- Cd1 In2 Ni9 (No. 164): PBEsol+DMFT highest long-lived on-site d-electron moment in the paramagnetic (PM) phase 0.261 Bohr magnetons, largest instantaneous d-shell magnetic moment 0.998 Bohr magnetons, ratio of the quasiparticle effective mass to the band mass 2.036
- molybdenum monophosphide (MoP) (No. 63): PBEsol+DMFT highest long-lived on-site d-electron moment in the paramagnetic (PM) phase 0.091 Bohr magnetons, largest instantaneous d-shell magnetic moment 1.735 Bohr magnetons, ratio of the quasiparticle effective mass to the band mass 1.103
- Ge1 Ti1 (No. 198): PBEsol+DMFT highest long-lived on-site d-electron moment in the paramagnetic (PM) phase 0.189 Bohr magnetons, largest instantaneous d-shell magnetic moment 1.642 Bohr magnetons, ratio of the quasiparticle effective mass to the band mass 1.174
- Mo5 Y1 (No. 123), fixed ScMo5 cell: PBEsol+DMFT highest long-lived on-site d-electron moment in the paramagnetic (PM) phase 0.119 Bohr magnetons, largest instantaneous d-shell magnetic moment 1.776 Bohr magnetons, ratio of the quasiparticle effective mass to the band mass 1.099
- K1 Rh1 Te2 (No. 164): PBEsol+DMFT highest long-lived on-site d-electron moment in the paramagnetic (PM) phase 0.000 Bohr magnetons, largest instantaneous d-shell magnetic moment 1.132 Bohr magnetons
- rhombohedral LN (No. 161): PBEsol+DMFT highest long-lived on-site d-electron moment in the paramagnetic (PM) phase 0.000 Bohr magnetons, largest instantaneous d-shell magnetic moment 1.360 Bohr magnetons
- niobium subcarbide (Nb2C) (No. 136): PBEsol+DMFT highest long-lived on-site d-electron moment in the paramagnetic (PM) phase 0.081 Bohr magnetons, largest instantaneous d-shell magnetic moment 1.698 Bohr magnetons, ratio of the quasiparticle effective mass to the band mass 1.093
- Co4GaSn3 (Pmmm): PBEsol+DMFT highest long-lived on-site d-electron moment in the paramagnetic (PM) phase 0.397 Bohr magnetons, largest instantaneous d-shell magnetic moment 1.388 Bohr magnetons, ratio of the quasiparticle effective mass to the band mass 1.711
- Hf1 Mo1 N3 Zr1 (No. 187): PBEsol+DMFT highest long-lived on-site d-electron moment in the paramagnetic (PM) phase 0.167 Bohr magnetons, largest instantaneous d-shell magnetic moment 1.686 Bohr magnetons, ratio of the quasiparticle effective mass to the band mass 1.075
- Ga4 V2 Zr1 (No. 139): PBEsol+DMFT highest long-lived on-site d-electron moment in the paramagnetic (PM) phase 0.227 Bohr magnetons, largest instantaneous d-shell magnetic moment 1.905 Bohr magnetons, ratio of the quasiparticle effective mass to the band mass 1.233
- Co1 Fe2 Si1 (No. 12): PBEsol+DMFT highest long-lived on-site d-electron moment in the paramagnetic (PM) phase 1.599 Bohr magnetons, largest instantaneous d-shell magnetic moment 2.216 Bohr magnetons, ratio of the quasiparticle effective mass to the band mass 3.584
- Br3 Cl1 O1 Tl1 V1 (No. 1): PBEsol+DMFT highest long-lived on-site d-electron moment in the paramagnetic (PM) phase 0.081 Bohr magnetons, largest instantaneous d-shell magnetic moment 1.584 Bohr magnetons
- Al6 Ta1 V1 (No. 123): PBEsol+DMFT highest long-lived on-site d-electron moment in the paramagnetic (PM) phase 0.148 Bohr magnetons, largest instantaneous d-shell magnetic moment 1.836 Bohr magnetons, ratio of the quasiparticle effective mass to the band mass 1.149
- ruthenium dinitride (RuN2) (No. 58): PBEsol+DMFT highest long-lived on-site d-electron moment in the paramagnetic (PM) phase 0.134 Bohr magnetons, largest instantaneous d-shell magnetic moment 1.465 Bohr magnetons, ratio of the quasiparticle effective mass to the band mass 1.194
- TaAgPtPd (I-4m2): PBEsol+DMFT highest long-lived on-site d-electron moment in the paramagnetic (PM) phase 0.007 Bohr magnetons, largest instantaneous d-shell magnetic moment 0.777 Bohr magnetons, ratio of the quasiparticle effective mass to the band mass 1.005
- NbVCu8 (Cmmm): PBEsol+DMFT highest long-lived on-site d-electron moment in the paramagnetic (PM) phase 0.358 Bohr magnetons, largest instantaneous d-shell magnetic moment 1.949 Bohr magnetons, ratio of the quasiparticle effective mass to the band mass 1.152
- C15 NbCr2 (No. 227): PBEsol+DMFT highest long-lived on-site d-electron moment in the paramagnetic (PM) phase 0.244 Bohr magnetons, largest instantaneous d-shell magnetic moment 2.008 Bohr magnetons, ratio of the quasiparticle effective mass to the band mass 1.262
- Ge1 Ni2 Sc2 (No. 71), biaxial ε∥ = +1%, (010) plane: PBEsol+DMFT highest long-lived on-site d-electron moment in the paramagnetic (PM) phase 0.028 Bohr magnetons, largest instantaneous d-shell magnetic moment 0.993 Bohr magnetons, ratio of the quasiparticle effective mass to the band mass 1.082
- Mo1 Pt4 (No. 87): PBEsol+DMFT highest long-lived on-site d-electron moment in the paramagnetic (PM) phase 0.118 Bohr magnetons, largest instantaneous d-shell magnetic moment 1.802 Bohr magnetons, ratio of the quasiparticle effective mass to the band mass 1.040
- MgCoMn3O8 (P63mc): PBEsol+DMFT (remark: not the ground state) highest long-lived on-site d-electron moment in the paramagnetic (PM) phase 2.939 Bohr magnetons, largest instantaneous d-shell magnetic moment 3.132 Bohr magnetons
- Mo1 Nb1 P3 V1 (No. 146), biaxial ε∥ = -0.8%, (0001) plane: PBEsol+DMFT highest long-lived on-site d-electron moment in the paramagnetic (PM) phase 0.196 Bohr magnetons, largest instantaneous d-shell magnetic moment 1.850 Bohr magnetons, ratio of the quasiparticle effective mass to the band mass 1.174
- fcc vanadium metal: PBEsol+DMFT highest long-lived on-site d-electron moment in the paramagnetic (PM) phase 0.361 Bohr magnetons, largest instantaneous d-shell magnetic moment 1.952 Bohr magnetons, ratio of the quasiparticle effective mass to the band mass 1.377
- Li1 Rh2 Ti1 (No. 123), fixed TiRh2Zn cell: PBEsol+DMFT highest long-lived on-site d-electron moment in the paramagnetic (PM) phase 0.074 Bohr magnetons, largest instantaneous d-shell magnetic moment 1.543 Bohr magnetons, ratio of the quasiparticle effective mass to the band mass 1.128
- Ge1 Nb1 Sc1 (No. 129): PBEsol+DMFT highest long-lived on-site d-electron moment in the paramagnetic (PM) phase 0.096 Bohr magnetons, largest instantaneous d-shell magnetic moment 1.723 Bohr magnetons, ratio of the quasiparticle effective mass to the band mass 1.040